We ran r2SCAN+rVV10 on the reaction N-H* + Mo(cht)(CO)3 → N-Mo(CO)3(cht·H)* (Mo(cht)(CO)3 = tricarbonyl(cycloheptatriene)molybdenum) on amorphous Si₃N₄ with 4.3 NH₂ and 4.3 NH per 100 Å² of surface (1.16 nm² periodic slab model) (remark: one patch of a glass that a learned potential made; the slab has a lower form) and found that its Bader charge of the reacting N atom at the transition state is -1.71 e, its Bader charge of the reacting H atom at the transition state is 0.28 e, its Bader charge of the reacting Mo atom at the transition state is 1.56 e and its Bader charge of the reacting C atom at the transition state is -0.23 e.